| Crystal | Space group | Case | Theory | Remark | Result |
|---|---|---|---|---|---|
| BaAg₂Sn₃ | P6/mmm, no. 191 | - | MACE-MPA-0 (machine-learned potential) | - | lowest optical-branch frequency at the BZ center (negative for an imaginary mode) 16.05 cm-1 |
| TlSeS | P2₁/c, no. 14 | - | revTPSS | - | hole effective mass (harmonic mean over directions) 0.455 m0 |
| ZrSnTe₄ | P2/m, no. 10 | - | DFT (LDA) | - | theoretical band-gap energy 0.00 eV |
| KLuIn₂Br₆ | R3, no. 146 | - | DFT-PBEsol | - | static dielectric constant 11.0 |
| SrGeN₂ | I4̄2d, no. 122 | - | GLLB-SC | - | theoretical minimum direct energy gap 4.721 eV |
| AuInTe4 | C2/m | - | DFT-HSE06 | without LO-TO splitting | ω_max(Γ) 184 cm-1 |
| C2H6Zn | P21/c | at 1 GPa | PET-OMat-S+D3(BJ) (machine-learned potential) | - | lowest optical-branch frequency at the BZ center (negative for an imaginary mode) 68.59 cm-1 |
| Ag₂GeTe₂O | Cmc2₁, no. 36 | - | DFT-r2SCAN | - | theoretical band-gap energy 0.22 eV |